Simulation summary

monoclinic Sr2GeO4 (P2_1/c), S on the O site (site 1 of 4), 1 in 16 / GGA-PBEsol / energy of substitution 2.69 eV
tetragonal ordered Mg0.5Cd0.5S (P-4m2), Au on the Mg site, 1 in 8 / GGA-PBEsol / energy of substitution 3.98 eV